When Si2Cl6 on Si0.5Ge0.5(100)-(2×1):Cl, one Cl on every dimer atom (associative (non-dissociative) adsorption at 0.82 nm⁻²) is calculated with r2SCAN+rVV10 (remark: one random arrangement of the alloy), the minimum nonbonded Cl(ads)···Cl(surf) distance is 3.58 Å, the largest Δr(Si–Si) upon adsorption is 0.033 Å and the largest change in Si-Cl bond length on adsorption is 0.005 Å.